Task: estimate the r2SCAN on HSE06 geometries result for Pd on Si's site in 4H-SiC in P63mc (4H polytype, charge +1, spin 1/2, on the hexagonal site of Si, about C3v symmetry, nucleus: Si with 4 C at 1.86 to 1.88 Å, 1.86 Å from the atom with the most spin, mean of 3 alike) (remark: the isotropic part lacks core polarization).
Answer: Si-29 contact hyperfine constant 17.8 MHz and ²⁹Si dipolar hyperfine coupling T (A∥ = a_iso + 2T) -0.08 MHz